Calculated properties

The band of the bend of OH bonded to Si (mixed with the Si-O stretch of OH bonded to Si; motion of the slab's own bonds; 2 modes per cell) at the reacting site after the step O-HfI3* + H → O-HfI2* + HI (earlier: HfI4 binds at O-H and loses I as HI) on Q³ α-cristobalite SiO$_{2}$(101) surface (4.9 SiOH nm⁻²) (1.6 nm² cell) was studied in r2SCAN+rVV10 (remark: not checked against measurements; the product may have lower forms), where its infrared intensity (per cell, field normal to the surface) equals 56 km/mol.
Within rev-vdW-DF2, the band of the rock of SiH2 bonded to two Ge (one mode per cell) at the reacting site before the step SiH2* → SiH* + H* (bridging neighbouring atoms of two dimers in one row (Ge and Ge)) on otherwise clean Si(001)-2×1, with its top layer of Ge (2.4 nm² cell) (remark: not checked against measurements) is found to have an infrared intensity (per cell, field normal to the surface) of 0.7 km/mol.